Simulation summary

r2SCAN+rVV10 run on pristine NiSi(010) in the Pnma setting with b as the smallest lattice parameter, surface Ni atom (bonded to H and 4 Si; 0.1 Å above the adsorbate-free surface's top heavy atom) beside intact adsorbed SiH3Cl, at a coverage of 0.89/nm² (remark: the thin slab distorts; the surface is metastable, as it has a lower form; partly dissociated, with a bond stretched by over 18%; at best metastable, as a reacted form is lower) finished: interatomic distance between bonded Ni and H atoms = 1.80 Å, smallest bonded Ni–Si distance = 2.23 Å, largest bond length d(Ni–Si) = 2.38 Å
r2SCAN+rVV10 run on clean NiAl(110) surface, surface Ni atom (bonded to H, 6 Al and 4 Ni; level with the adsorbate-free surface's top heavy atom) beside intact adsorbed SiHMe3, at a coverage of 1.08/nm² finished: interatomic distance between bonded Ni and H atoms = 1.66 Å, smallest bonded Ni–Al distance = 2.47 Å, largest bond length d(Ni–Al) = 2.51 Å, shortest Ni–Ni bond length = 2.87 Å, max. Ni-Ni bond distance = 2.90 Å